Simulation summary

ordered W<sub>0.5</sub>Mo<sub>0.5</sub>Te<sub>2</sub> (space group Pmn2<sub>1</sub>, no. 31), (001) plane strained biaxially by -1% by PBE+D3(BJ) → largest Mo–ligand distance in the first coordination shell 2.830 angstrom, strain perpendicular to the (001) plane 1.442 %